Compound; Space group; System; Theory; Remark; Result
NaCaAlH6; F-43m, No. 216; -; rSCAN; -; hole conductivity effective mass (directional harmonic mean) 0.560 mₑ
SrCu2O4; Pmna; -; PET-OMAD-S (machine-learned potential); -; volume 13.6 Å3/atom
HgMg3STe3; Amm2; -; PBEsol; -; formation enthalpy -0.70 eV atom⁻¹
Ga5N2As2Sb; R3m, No. 160; -; PBEsol; without LO-TO splitting; highest optical phonon frequency at Γ 607 cm⁻¹
NiCu4; I4/m, No. 87; +2.4% biaxial strain in the (001) plane; HSE06; -; minimum optical phonon frequency ω_min at the Γ point (imaginary modes negative) 148.2 cm⁻¹
ordered Cd0.5Zn0.5S; Cm, No. 8; -; r²SCAN+D4; -; "orientationally averaged electronic relative permittivity ε_r,∞ 5.502; static refractive index n(0) averaged over directions 2.346"
ordered ZnSn0.5Si0.5AsP; P1, No. 1; -; HSE06; -; average distance from P to its 4 nearest neighbors 2.393 Å
Sc3CoAu2; P4/mmm, No. 123; on the lattice of Sc3CoPd2; PBEsol; without LO-TO splitting; highest optical phonon frequency at Γ 289 cm⁻¹